Calculations on Mg2Pd2Au7 (Immm) with r²SCAN yield an electronic density of states N(E_F) with SO coupling of 0.25 per eV per atom.

With r²SCAN, we obtain for Ba3PtIn2 (C2/c) an electronic density of states N(E_F) with SO coupling of 0.70 per eV per atom.